{"formula": "Sc₂TiFeO₆", "sg": "Amm2, orthorhombic", "xc": "PBE", "formation energy [eV per atom]": -2.79}
{"formula": "TaPtSe2Te2", "sg": "P2/m", "xc": "PBE", "remark": "doubtful: it includes the strain energy of another functional's geometry", "formation energy [eV per atom]": -0.30}